| Compound | Space group | Case | Theory | Remark | Result |
|---|---|---|---|---|---|
| LuMoO$_4$ | #2 | - | r2SCANh | without LO-TO splitting | highest zone-center phonon frequency 854 cm-1 |
| ScGaO3 | P63cm | - | Boltzmann equation in r2SCAN | - | share of the lattice thermal conductivity that is tunnelling between modes in r2SCAN at 300 K 6.24 %; ratio of the best direction's lattice thermal conductivity to the worst's at 300 K by the Boltzmann equation in r2SCAN 1.04; lattice thermal conductivity in its worst direction at 300 K by the Boltzmann equation in r2SCAN 12.78 W/(m K); mean width of the phonons, as a share of their frequency, in r2SCAN at 300 K 1.7 %; mean lattice thermal conductivity at 300 K by the Boltzmann equation in r2SCAN 12.94 W/(m K) |
| Ca$_3$AgZn | #11 | gap: HSE06, wavelength: 365, period: 100, width: 30, height: 150 | an index that was given by hand | with an index that was given by hand | wire-grid extinction ratio at 365 nm 10.0 dB; wire-grid transmittance at 365 nm 52 %; film's refractive index n at 365 nm 1.03; film's extinction coefficient k at 365 nm 1.69 |
| Hg6Tl | P4/mmm | - | r2SCAN | - | formation energy 0.00 eV/atom |